wurtzite GaN (#186), (Sn_Ga–F_i) defect complex, charge +1, spin 1/2, about C1 symmetry, nucleus: Ga with 4 N at 1.89 to 1.95 Å, 1.89 Å from the atom with the most spin; PBEsol on HSE06 geometries (remark: the isotropic part lacks core polarization); isotropic ⁶⁹Ga hyperfine coupling a -88.6 MHz; axial ⁶⁹Ga hyperfine coupling b (A∥ = a + 2b) 2.03 MHz